DFT results

Within HSE06 on r2SCAN geometries, an O atom (bonded to 3 Ga; 2.79 Å from the defect) at an O vacancy (charge +2; the missing O was bonded to 4 Ga; nearest metals Ga at 2.2 Å, Ga at 2.3 Å, Ga at 3.1 Å, Ga at 3.1 Å and Ga at 3.1 Å) in amorphous In-Ga mixed oxide with a molar In-to-Ga ratio of 1:5 (remark: such values missed their lab check; a learned potential made the glass; includes a lasting rearrangement of the glass) is found to have a ¹⁷O QCC (C_Q) of 6.93 MHz.
An O atom (bonded to 3 In and 1 Zn at 2.07 to 2.19 Å) in amorphous In-Zn oxide (In:Zn = 2:1) (defect-free, quenched sample 6) was studied in HSE06 on r2SCAN geometries (remark: such values missed their lab check; a learned potential made the glass), where its ¹⁷O QCC (C_Q) equals 2.23 MHz.
Within r²SCAN, an O atom (bonded to 4 In; 2.22 Å from the defect) at an O vacancy (charge +2; the missing O was bonded to 2 In and 1 Ga; nearest metals Ga at 2.6 Å, In at 2.6 Å, In at 2.8 Å, In at 3.2 Å and In at 3.4 Å) in amorphous In-Ga mixed oxide with a molar In-to-Ga ratio of 2:1 (remark: such values missed their lab check; a learned potential made the glass; includes a lasting rearrangement of the glass) is found to have a ¹⁷O QCC (C_Q) of 2.76 MHz and an asymmetry η$_Q$ of the quadrupole coupling tensor of 0.71.
An O atom (bonded to 3 Ga; 3.94 Å from the defect) at an O vacancy (charge 0; the missing O was bonded to 1 In and 2 Ga; nearest metals Ga at 1.7 Å, In at 1.8 Å, Ga at 2.4 Å, Ga at 3.4 Å and Ga at 3.4 Å) in amorphous In-Ga mixed oxide with a molar In-to-Ga ratio of 1:2 was studied in LAK on r2SCAN geometries (remark: such values missed their lab check; a learned potential made the glass; it may ionize in a larger cell), where its ¹⁷O QCC (C_Q) equals 5.92 MHz.
Within HSE06 on r2SCAN geometries, an O atom (bonded to 1 In, 1 Ga and 2 Zn; 3.04 Å from the defect) at an O vacancy holding one H (charge -1; as H on metal; the missing O was bonded to 1 Ga and 2 Zn; nearest metals Zn at 1.6 Å, Ga at 1.6 Å, Zn at 2.6 Å, Zn at 2.7 Å and Zn at 3.4 Å) in amorphous In-Ga-Zn-O (In:Ga:Zn = 2:1:1) (remark: such values missed their lab check; a learned potential made the glass; it may ionize in a larger cell; metals trap two of the electrons, and in HSE06 such forms are almost never as stable as charge +1) is found to have a ¹⁷O QCC (C_Q) of 2.29 MHz.
Within r²SCAN, an O atom (bonded to 1 In and 3 Zn; 3.86 Å from the defect) at interstitial H (charge -1; as H on metal; nearest metals Zn at 1.7 Å, In at 2.0 Å, Zn at 2.7 Å, In at 2.8 Å and Zn at 2.9 Å) in amorphous In-Zn mixed oxide with a molar In-to-Zn ratio of 1:2 (remark: such values missed their lab check; a learned potential made the glass; usually not the lowest form at this charge; includes a lasting rearrangement of the glass) is found to have a ¹⁷O QCC (C_Q) of 1.38 MHz and an asymmetry η$_Q$ of the quadrupole coupling tensor of 0.75.
Within LAK on r2SCAN geometries, an O atom (bonded to 1 In and 3 Zn; 3.59 Å from the defect) at an O vacancy (charge +2; the missing O was bonded to 1 In, 1 Ga and 1 Zn; nearest metals Zn at 2.7 Å, Zn at 2.7 Å, Ga at 2.8 Å, In at 3.1 Å and Ga at 3.6 Å) in amorphous In-Ga-Zn-O (In:Ga:Zn = 2:1:2) (remark: such values missed their lab check; a learned potential made the glass; includes a lasting rearrangement of the glass) is found to have a ¹⁷O QCC (C_Q) of -1.90 MHz.
An O atom (bonded to 4 Zn at 1.93 to 2.11 Å) in amorphous Ga-Zn mixed oxide with a molar Ga-to-Zn ratio of 1:5 (no defects, quench #4) was studied in r²SCAN (remark: such values missed their lab check; a learned potential made the glass), where its ¹⁷O QCC (C_Q) equals -2.38 MHz and its asymmetry η$_Q$ of the quadrupole coupling tensor equals 0.81.
Within r²SCAN, an O atom (bonded to 1 In and 3 Zn; 3.00 Å from the defect) at an O vacancy holding one H (charge -1; as H on metal; the missing O was bonded to 1 In and 3 Zn; nearest metals Zn at 1.9 Å, Zn at 2.0 Å, Zn at 2.1 Å, In at 2.6 Å and Zn at 3.1 Å) in amorphous In-Zn mixed oxide with a molar In-to-Zn ratio of 1:5 (remark: such values missed their lab check; a learned potential made the glass; metals trap two of the electrons, and in HSE06 such forms are almost never as stable as charge +1) is found to have a ¹⁷O QCC (C_Q) of 2.44 MHz and an asymmetry η$_Q$ of the quadrupole coupling tensor of 0.33.
An O atom (bonded to 3 Ga at 1.90 to 1.92 Å) in amorphous In-Ga-Zn-O (In:Ga:Zn = 1:4:1) (no defects, quench #6) was studied in HSE06 on r2SCAN geometries (remark: such values missed their lab check; a learned potential made the glass), where its ¹⁷O QCC (C_Q) equals 6.15 MHz.
Within HSE06 on r2SCAN geometries, an O atom (bonded to 3 In and 1 Ga; 3.27 Å from the defect) at an O vacancy with one H 2.3 Å away (charge -1; as H on metal; the missing O was bonded to 2 In and 1 Ga; the metals nearest to the vacant site are Ga at 1.4 Å, In at 1.8 Å, In at 2.2 Å, Ga at 3.3 Å and Zn at 3.5 Å) in melt-quenched amorphous InGaZnO$_4$ (quench rate 3 K/ps) (remark: such values missed their lab check; a learned potential made the glass; metals trap two of the electrons, and in HSE06 such forms are almost never as stable as charge +1) is found to have a ¹⁷O QCC (C_Q) of 3.90 MHz.
An O atom (bonded to 2 In and 1 Zn; 2.95 Å from the defect) at an O vacancy with one H 4.0 Å away (charge -1; as H on metal; the missing O was bonded to 4 In; the metals nearest to the vacant site are In at 1.7 Å, In at 1.9 Å, In at 2.0 Å, Zn at 3.7 Å and Ga at 3.8 Å) in amorphous In-Ga-Zn-O (In:Ga:Zn = 4:1:1) was studied in r²SCAN (remark: such values missed their lab check; a learned potential made the glass; metals trap two of the electrons, and in HSE06 such forms are almost never as stable as charge +1), where its ¹⁷O QCC (C_Q) equals 3.88 MHz and its asymmetry η$_Q$ of the quadrupole coupling tensor equals 0.27.
Within LAK on r2SCAN geometries, an O atom (bonded to 3 Ga; 3.65 Å from the defect) at an O vacancy (charge 0; the missing O was bonded to 3 Ga; nearest metals Ga at 2.1 Å, Ga at 2.1 Å, Ga at 2.3 Å, Ga at 3.0 Å and Ga at 3.2 Å) in amorphous Ga$_2$O$_3$ (a-Ga$_2$O$_3$) (remark: such values missed their lab check; a learned potential made the glass) is found to have a ¹⁷O QCC (C_Q) of 4.23 MHz.
Within HSE06 on r2SCAN geometries, an O atom (bonded to 1 In and 2 Ga; 2.96 Å from the defect) at interstitial H (charge -1; as H on metal; nearest metals In at 1.9 Å, Ga at 1.9 Å, Zn at 2.0 Å, Ga at 3.1 Å and Ga at 3.3 Å) in amorphous In-Ga-Zn-O (In:Ga:Zn = 1:3:2) (remark: such values missed their lab check; a learned potential made the glass; usually not the lowest form at this charge) is found to have a ¹⁷O QCC (C_Q) of -2.46 MHz.
Within LAK on r2SCAN geometries, an O atom (bonded to 3 In and 1 Zn; 3.73 Å from the defect) at interstitial H (charge -1; as a hydroxyl; nearest metals In at 2.5 Å, In at 2.7 Å, In at 2.8 Å, In at 2.8 Å and In at 3.1 Å) in amorphous In-Zn oxide (In:Zn = 1:1) (remark: such values missed their lab check; a learned potential made the glass; it may ionize in a larger cell; metals trap two of the electrons, and in HSE06 such forms are almost never as stable as charge +1) is found to have a ¹⁷O QCC (C_Q) of 2.37 MHz.
An O atom (bonded to 1 In and 2 Ga; 3.40 Å from the defect) at an O vacancy (charge +2; the missing O was bonded to 2 Ga and 1 Zn; nearest metals Ga at 2.0 Å, Zn at 2.1 Å, Zn at 2.7 Å, Ga at 3.2 Å and Ga at 3.2 Å) in amorphous In-Ga-Zn-O (In:Ga:Zn = 2:3:1) was studied in LAK on r2SCAN geometries (remark: such values missed their lab check; a learned potential made the glass; includes a lasting rearrangement of the glass; the sign means little, as η is near 1), where its ¹⁷O QCC (C_Q) equals -5.21 MHz.
An O atom (bonded to 4 Zn; 3.53 Å from the defect) at an O vacancy (charge 0; the missing O was bonded to 1 Ga and 2 Zn; nearest metals Zn at 1.3 Å, Ga at 1.6 Å, Zn at 2.2 Å, Zn at 3.4 Å and Ga at 3.4 Å) in amorphous Ga-Zn oxide (Ga:Zn = 1:2) was studied in HSE06 on r2SCAN geometries (remark: such values missed their lab check; a learned potential made the glass), where its ¹⁷O QCC (C_Q) equals 1.29 MHz.
An O atom (bonded to 1 In, 1 Ga and 1 Zn; 2.90 Å from the defect) at an O vacancy holding one H (charge -1; as H on metal; the missing O was bonded to 1 In and 2 Ga; nearest metals Ga at 1.7 Å, Ga at 2.1 Å, Ga at 2.5 Å, In at 3.2 Å and In at 3.4 Å) in amorphous In-Ga-Zn-O (In:Ga:Zn = 1:2:1) was studied in r²SCAN (remark: such values missed their lab check; a learned potential made the glass; metals trap two of the electrons, and in HSE06 such forms are almost never as stable as charge +1; includes a lasting rearrangement of the glass), where its ¹⁷O QCC (C_Q) equals -3.78 MHz and its asymmetry η$_Q$ of the quadrupole coupling tensor equals 0.57.
Within HSE06 on r2SCAN geometries, an O atom (bonded to 1 Ga and 2 Zn; 3.06 Å from the defect) at an O vacancy holding one H (charge -1; as H on metal; the missing O was bonded to 3 Ga and 1 Zn; nearest metals Ga at 1.6 Å, Ga at 1.7 Å, Ga at 2.3 Å, Zn at 2.6 Å and Ga at 3.4 Å) in amorphous Ga-Zn mixed oxide with a molar Ga-to-Zn ratio of 5:1 (remark: such values missed their lab check; a learned potential made the glass; metals trap two of the electrons) is found to have a ¹⁷O QCC (C_Q) of 5.21 MHz.
An O atom (bonded to 1 Ga and 3 Zn at 1.90 to 2.03 Å) in amorphous Ga-Zn mixed oxide with a molar Ga-to-Zn ratio of 2:1 (no defects, quench #6) was studied in r²SCAN (remark: such values missed their lab check; a learned potential made the glass), where its ¹⁷O QCC (C_Q) equals -3.21 MHz and its asymmetry η$_Q$ of the quadrupole coupling tensor equals 0.79.
Within LAK on r2SCAN geometries, an O atom (bonded to 1 In and 3 Ga; 2.93 Å from the defect) at an O vacancy with one H 3.3 Å away (charge -1; as H on metal; the missing O was bonded to 1 In and 2 Ga; the metals nearest to the vacant site are In at 1.5 Å, Ga at 1.7 Å, Ga at 2.7 Å, Ga at 3.5 Å and In at 3.7 Å) in amorphous In-Ga mixed oxide with a molar In-to-Ga ratio of 1:1 (remark: such values missed their lab check; a learned potential made the glass; metals trap two of the electrons, and in HSE06 such forms are almost never as stable as charge +1) is found to have a ¹⁷O QCC (C_Q) of 2.21 MHz.
Within LAK on r2SCAN geometries, an O atom (bonded to 2 In and 2 Zn; 2.96 Å from the defect) at an O vacancy (charge 0; the missing O was bonded to 1 In and 2 Zn; nearest metals In at 1.3 Å, Zn at 1.7 Å, Zn at 2.7 Å, Zn at 2.8 Å and Zn at 3.2 Å) in amorphous In-Ga-Zn-O (In:Ga:Zn = 5:1:6) (remark: such values missed their lab check; a learned potential made the glass; includes a lasting rearrangement of the glass; the sign means little, as η is near 1) is found to have a ¹⁷O QCC (C_Q) of 3.65 MHz.
Within LAK on r2SCAN geometries, an O atom (bonded to 1 In and 3 Zn; 3.05 Å from the defect) at an O vacancy holding one H (charge -1; as H on metal; the missing O was bonded to 2 In, 1 Ga and 1 Zn; nearest metals Ga at 1.8 Å, In at 2.1 Å, In at 2.2 Å, Zn at 2.2 Å and In at 3.5 Å) in amorphous In-Ga-Zn-O (In:Ga:Zn = 5:1:3) (remark: such values missed their lab check; a learned potential made the glass; it may ionize in a larger cell; metals trap two of the electrons, and in HSE06 such forms are almost never as stable as charge +1; the sign means little, as η is near 1) is found to have a ¹⁷O QCC (C_Q) of -2.12 MHz.
An O atom (bonded to 2 In and 2 Zn; 3.17 Å from the defect) at an O vacancy (charge +2; the missing O was bonded to 2 In and 1 Zn; nearest metals Zn at 2.3 Å, In at 2.3 Å, In at 2.5 Å, Zn at 3.0 Å and Zn at 3.1 Å) in amorphous In-Zn mixed oxide with a molar In-to-Zn ratio of 5:1 was studied in r²SCAN (remark: such values missed their lab check; a learned potential made the glass; the sign means little, as η is near 1), where its ¹⁷O QCC (C_Q) equals -1.03 MHz and its asymmetry η$_Q$ of the quadrupole coupling tensor equals 0.99.
An O atom (bonded to 4 In; 3.39 Å from the defect) at interstitial H (charge -1; as H on metal; nearest metals In at 1.8 Å, In at 1.9 Å, In at 3.1 Å, In at 3.3 Å and Ga at 3.4 Å) in amorphous In-Ga-Zn-O (In:Ga:Zn = 3:1:1) was studied in HSE06 on r2SCAN geometries (remark: such values missed their lab check; a learned potential made the glass; usually not the lowest form at this charge), where its ¹⁷O QCC (C_Q) equals 2.10 MHz.
Within HSE06 on r2SCAN geometries, an O atom (bonded to 1 In, 1 Ga and 1 Zn at 1.83 to 2.13 Å) in amorphous In-Ga-Zn-O (In:Ga:Zn = 3:2:1) (no defects, quench #3) (remark: such values missed their lab check; a learned potential made the glass) is found to have a ¹⁷O QCC (C_Q) of 5.26 MHz.
An O atom (bonded to 2 In and 2 Zn at 1.97 to 2.29 Å) in amorphous In-Ga-Zn oxide (In:Ga:Zn = 1:1:2) (defect-free, quenched sample 8) was studied in r²SCAN (remark: such values missed their lab check; a learned potential made the glass; the sign means little, as η is near 1), where its ¹⁷O QCC (C_Q) equals 1.49 MHz and its asymmetry η$_Q$ of the quadrupole coupling tensor equals 0.99.
An O atom (bonded to 2 Ga and 2 Zn at 1.85 to 2.40 Å) in amorphous Ga-Zn oxide (Ga:Zn = 1:1) (defect-free, quenched sample 5) was studied in r²SCAN (remark: such values missed their lab check; a learned potential made the glass; the sign means little, as η is near 1), where its ¹⁷O QCC (C_Q) equals 3.94 MHz and its asymmetry η$_Q$ of the quadrupole coupling tensor equals 0.98.
Within r²SCAN, an O atom (bonded to 3 In at 2.04 to 2.16 Å) in amorphous In$_2$O$_3$ (a-In$_2$O$_3$) (no defects, quench #5) (remark: such values missed their lab check; a learned potential made the glass) is found to have a ¹⁷O QCC (C_Q) of 1.85 MHz and an asymmetry η$_Q$ of the quadrupole coupling tensor of 0.25.
Within r²SCAN, an O atom (bonded to 1 In and 2 Ga; 2.53 Å from the defect) at interstitial H (charge -1; as H on metal; nearest metals Zn at 1.7 Å, Ga at 1.8 Å, In at 2.6 Å, Ga at 3.0 Å and Zn at 3.0 Å) in amorphous In-Ga-Zn oxide (In:Ga:Zn = 2:1:3) (remark: such values missed their lab check; a learned potential made the glass; usually not the lowest form at this charge) is found to have a ¹⁷O QCC (C_Q) of 4.45 MHz and an asymmetry η$_Q$ of the quadrupole coupling tensor of 0.15.